[WC] orthorhombic Al2 Ge1 O5(001) surface in No. 63, 14.2 Å thick film: electron affinity χ = 4.56 eV
[HSE06 hybrid DFT] hexagonal In3 Mg3 Ni1 Rh2(10-10) surface in No. 189, 6.5 Å thick film: calculated Eg = 0.00 eV
[PET-OMAD-S (machine-learned potential)] monoclinic Nb2 Sn1 Te6 in No. 12 (remark: doubtful: it includes the strain energy of another functional's geometry): ΔEf = -0.33 eV/atom
[MACE-MPA-0+D3(BJ) (machine-learned potential)] RuAl2 in I4/mmm, (101) surface, 11.7 Å film: surface energy γ = 2.52 J m⁻²
[HSE06 hybrid DFT] Nb6MoSn in Pm-3, Pb substituting for Sn, 1 in 4 (remark: doubtful: it includes the strain energy of another functional's geometry): ΔE_sub = 1.02 eV
[HSE06+D3] trigonal S5 Se3 Sn3 Zr1 in No. 156, neutral Se on the Sn site (site 3 of 3), cell size N_atoms = 36: average outward displacement of the defect's nearest neighbors = -0.011 Å, displacement d_max of the most displaced host atom = 0.139 Å
[HSE06 hybrid DFT] tetragonal K1 P2 Rh2(100) surface in No. 139, 3.9 Å thick film: calculated Eg = 0.00 eV
[DFT-LDA] Ta2CrS5Se in Cm (remark: doubtful: it includes the strain energy of another functional's geometry): ΔEf = -0.98 eV/atom